Simulation summary

Calculations on ZrTi2Pd3GeSi2 (space group Cm) with PBEsol (remark: doubtful) yield a mean electron mass of 0.97 electron masses. With LDA, we obtain for Zr2NiAu3Al2 (space group P3m1) a density of states within about 0.4 eV of the Fermi level of 0.497 states/eV per atom. With r2SCAN, we obtain for a Ni-for-C substitution in monoclinic Ag2CO3 (1-in-6 replacement) a lattice constant a of 3.210 Å, a lattice constant b of 9.854 Å, a lattice constant c of 4.885 Å, a mean distance from the doped site to its 3 nearest neighbours of 1.811 Å and a change in volume per atom of 2.715 %. With PBEsol, we obtain for a Ru-for-Hf substitution in Hf2Ge (space group I4/mcm) (1-in-16 replacement) a density of states within about 0.4 eV of the Fermi level of 0.498 states/eV per atom.